Crystal  System  Method  Remark  Eel(S = 0) − Eel(S = 1) [eV]
gaseous IrH  name: iridium monohydride  r2SCAN-D4//ωB97X-D3(BJ)  the singlet is spin-contaminated, so the true gap is probably about twice this  0.23
gaseous WI3⁺  triplet, cation of: tungsten triiodide  ωB97M-V//ωB97X-D3(BJ)  the singlet is spin-contaminated, so the true gap may differ much; a ground state's spin is unsure  0.13